First-principles data

When CsCl-type LaTl is calculated with derived from the RPA on formation and cohesion (on PBEsol's orbitals), the compound E_f per Tl atom (RPA) is -0.93 eV.